First-principles data

Calculations on ordered CaS0.25Se0.75 in Cmmm (-1.2% biaxial strain in the (001) plane) with PBEsol yield a static dielectric constant of 11.8.
Calculations on ordered Ba0.25Ca0.75Se in P4/mmm (at 8 GPa) with r²SCAN yield a static dielectric constant of 11.5.
With r²SCAN, we obtain for Zn2Zr3O8 in C2/m a static dielectric constant of 25.6.
With PBEsol, we obtain for Ga3BP4 in R3m (remark: doubtful) a static dielectric constant of 12.2.
With r²SCAN, we obtain for CaTe in P63/mmc (at 1.5 GPa, started as NiAs type) a static dielectric constant of 10.9.
Calculations on PbZnSSe in P3m1 with PBEsol (remark: doubtful) yield a static dielectric constant of 19.3.
Calculations on BeSiSb2 in I-42d with PBEsol (remark: doubtful) yield a static dielectric constant of 14.2.
With r²SCAN, we obtain for thortveitite (Sc2Si2O7) in C2/m (+1% uniaxial strain along [001]) a static dielectric constant of 9.8.
Calculations on MgAgAs-type TiPtGe (+1.5% uniaxial strain along [110]) with r²SCAN yield a static dielectric constant of 22.7.
Calculations on MgCd3Zn2Se6 in P1 with r²SCAN yield a static dielectric constant of 9.3.
Calculations on Ti2Pt2GePb in R3m with PBEsol (remark: doubtful) yield a static dielectric constant of 26.9.
Calculations on BaSr2CaTe4 in P2/m with r²SCAN yield a static dielectric constant of 11.9.
Calculations on InPO4 in I4_1/amd with PBEsol yield a static dielectric constant of 10.1.
With PBEsol, we obtain for Mg4ZnS4Te in I-4 a static dielectric constant of 7.8.
With r²SCAN, we obtain for BaPdF6 in Fm-3m a static dielectric constant of 4.5.
With r²SCAN, we obtain for Be2Si2N3Sb in C2 a static dielectric constant of 10.4.